{"formula": "AgSnSb", "sg": "#216", "xc": "optB88-vdW", "volume per atom [Å³/atom]": 27.6}
{"formula": "Tb2Mn3CoSi4", "sg": "#21", "xc": "PET-OMat-S (machine-learned potential)", "volume per atom [Å³/atom]": 15.5}
{"formula": "WNb2CN2", "sg": "Amm2", "xc": "AM05", "volume per atom [Å³/atom]": 10.6}
{"formula": "SnSi5", "sg": "#156", "xc": "r²SCAN", "volume per atom [Å³/atom]": 22.4}